Calculations on the symmetric Σ17(530)[001] tilt boundary in face-centered cubic silver with PBEsol + Landauer transport (remark: the same calculation in r2SCAN missed its lab check) yield an area-specific resistance of 0.142 fΩ m², an average probability of electron reflection of 11.3 % and a ballistic Landauer conductance per unit area of 0.7928 ×10¹⁵ S/m².

With r2SCAN + Landauer transport, we obtain for the asymmetric 40.5° grain boundary (5 -14 3)/(-5 -13 6) (Σ23) in CsCl-type ScAl (remark: this method missed its lab check on pure metals' clean boundaries; may depend on the cell's size; may not be converged) an area-specific resistance of 4.42 fΩ m², an average probability of electron reflection of 62.7 % and a ballistic Landauer conductance per unit area of 0.1420 ×10¹⁵ S/m².

With LAK + Landauer transport, we obtain for the bcc Mo(110) / bcc W(110) junction (the lowest in energy of 3 small samples, listed from the bottom up, strained by up to 0.3%, close-packed rows parallel, with about 50% of the atoms exchanged at random between the two interfacial planes) (remark: the same calculation in r2SCAN missed its lab check on sharp joins of pure metals; the mixing is imposed, and needn't be stable) an area-specific resistance of 0.383 fΩ m², an average reflection probability R for electrons incident from the lower Mo side of 41.6 %, a ⟨R⟩ for electrons impinging from the top W lead of 8.04 % and a ballistic Landauer conductance per unit area of 0.6471 ×10¹⁵ S/m².

With LAK + Landauer transport, we obtain for the bcc Mo(110) / I4/mmm Pt2Si(112) junction (listed from the bottom up, matched at 6:2 surface cells, strained by up to 2.9%, each crystal's close-packed rows turned from the last one's by 16°) (remark: the same calculation in r2SCAN missed its lab check on sharp joins of pure metals; an idealized interface) an area-specific resistance of 2.09 fΩ m², an average reflection probability R for electrons incident from the lower Mo side of 70.9 %, an average reflection probability of electrons arriving from the overlying Pt2Si of 59.4 % and a ballistic Landauer conductance per unit area of 0.3121 ×10¹⁵ S/m².

Calculations on the Σ3 (111)[1-10] symmetric tilt grain boundary (coherent twin) in fcc Au with LAK + Landauer transport (remark: the same calculation in r2SCAN missed its lab check) yield an area-specific resistance of 0.0278 fΩ m², an average probability of electron reflection of 2.31 % and a ballistic Landauer conductance per unit area of 0.8303 ×10¹⁵ S/m².

Calculations on the bcc Mo(110) / 7.2 Cl atoms per nm² / hcp Ru(0001) junction (listed from the bottom up, matched at 14:15 surface cells, strained by up to 1.4%, each crystal's close-packed rows turned from the last one's by 11°) with LAK + Landauer transport (remark: the same calculation in r2SCAN missed its lab check on sharp joins of pure metals; an idealized interface; a lower structure may exist) yield an area-specific resistance of 1.68 fΩ m², an average reflection probability R for electrons incident from the lower Mo side of 63.6 %, a ⟨R⟩ for electrons impinging from the top Ru lead of 75.3 % and a ballistic Landauer conductance per unit area of 0.4142 ×10¹⁵ S/m².

With PBEsol + Landauer transport, we obtain for the fcc Ir(111) / 3.5 N atoms per nm² / fcc Ir(111) junction (listed from the bottom up, close-packed rows parallel, the two leads aligned) (remark: the same calculation in r2SCAN missed its lab check on sharp joins of pure metals; an idealized interface) an area-specific resistance of 0.256 fΩ m², an average probability of electron reflection of 32.7 % and a ballistic Landauer conductance per unit area of 1.276 ×10¹⁵ S/m².

With PBEsol + Landauer transport, we obtain for the Σ33 (441)[1-10] symmetric tilt grain boundary in rock-salt TiN (remark: the same calculation in r2SCAN missed its lab check on pure metals' clean boundaries) an area-specific resistance of 0.722 fΩ m², an average probability of electron reflection of 47.9 % and a ballistic Landauer conductance per unit area of 0.6636 ×10¹⁵ S/m².

With LAK + Landauer transport, we obtain for the Al-terminated θ-CuAl2(110)/Al2-terminated θ-CuAl2(110) interface with 8.2 × 10¹⁴ H atoms/cm² (stacking from bottom to top, close-packed rows parallel) (remark: the same calculation in r2SCAN missed its lab check on sharp joins of pure metals; an idealized interface) an area-specific resistance of 0.721 fΩ m², an average probability of electron reflection of 38.8 % and a ballistic Landauer conductance per unit area of 0.5385 ×10¹⁵ S/m².

With r2SCAN + Landauer transport, we obtain for the hcp Ru(0001)/NaCl-type ZrN(001)/hcp Ru(0001) double interface enclosing 4 atomic planes of ZrN (stack listed bottom to top, 5:3:5 surface unit cells, maximum strain 1.4%, twist between close-packed rows of successive crystals 14° then 14°) (remark: this method missed its lab check on sharp joins of pure metals; an idealized interface) an area-specific resistance of 3.15 fΩ m², an average probability of electron reflection of 84.2 % and a ballistic Landauer conductance per unit area of 0.2670 ×10¹⁵ S/m².

Calculations on the asymmetric 48.9° grain boundary (1 -4 0)/(-10 -2 7) (Σ51) in bcc W with PBEsol + Landauer transport (remark: the same calculation in r2SCAN missed its lab check) yield an area-specific resistance of 1.53 fΩ m², a mean electron reflection probability for incidence from the (1 -4 0) grain of 59.5 %, a mean electron reflection probability for incidence from the (-10 -2 7) grain of 57.8 % and a ballistic Landauer conductance per unit area of 0.3836 ×10¹⁵ S/m².

Calculations on the Σ3 (44-5)/(-2-27)[1-10] asymmetric tilt grain boundary in CsCl-type RuAl with PBEsol + Landauer transport (remark: the same calculation in r2SCAN missed its lab check on pure metals' clean boundaries) yield an area-specific resistance of 1.49 fΩ m², a mean electron reflection probability for incidence from the (44-5) grain of 67.7 %, a mean electron reflection probability for incidence from the (-2-27) grain of 66.1 % and a ballistic Landauer conductance per unit area of 0.4490 ×10¹⁵ S/m².

Calculations on the asymmetric 52.2° grain boundary (5 -11 3)/(-5 -9 7) (Σ31) in bcc Mo with PBEsol + Landauer transport (remark: the same calculation in r2SCAN missed its lab check; may not be converged) yield an area-specific resistance of 0.870 fΩ m², a mean electron reflection probability for incidence from the (5 -11 3) grain of 52.2 %, a mean electron reflection probability for incidence from the (-5 -9 7) grain of 51.8 % and a ballistic Landauer conductance per unit area of 0.5974 ×10¹⁵ S/m².

With LAK + Landauer transport, we obtain for the fcc Rh(111) / 4 atomic planes of Mo2N (fcc metal with ordered N in half of its octahedral holes)(001) / fcc Rh(111) junction (bottom layer first, near-coincidence cell with 15, 5 and 15 surface unit cells, strain no more than 2.5%, twist angles between neighbouring crystals' close-packed directions θ1 = 4°, θ2 = 4°, leads mutually twinned) (remark: the same calculation in r2SCAN missed its lab check on sharp joins of pure metals; an idealized interface) an area-specific resistance of 2.49 fΩ m², an average probability of electron reflection of 84.9 % and a ballistic Landauer conductance per unit area of 0.3406 ×10¹⁵ S/m².

Calculations on the bcc W(110) / D022 Al3Nb(112) junction (listed from the bottom up, matched at 12:3 surface cells, strained by up to 1%, close-packed rows parallel) with LAK + Landauer transport (remark: the same calculation in r2SCAN missed its lab check on sharp joins of pure metals; an idealized interface; sensitive to the cell, as the crystal has few channels) yield an area-specific resistance of 13.4 fΩ m², an average reflection probability R for electrons incident from the lower W side of 92.8 %, an average reflection probability of electrons arriving from the overlying Al3Nb of 46.0 % and a ballistic Landauer conductance per unit area of 0.05179 ×10¹⁵ S/m².

With LAK + Landauer transport, we obtain for the (31-44) twin interface in WC-type TaN (remark: the same calculation in r2SCAN missed its lab check on pure metals' clean boundaries; a lower structure may exist; sensitive to the cell, as the crystal has few channels) an area-specific resistance of 200 fΩ m², an average probability of electron reflection of 83.0 % and a ballistic Landauer conductance per unit area of 0.004149 ×10¹⁵ S/m².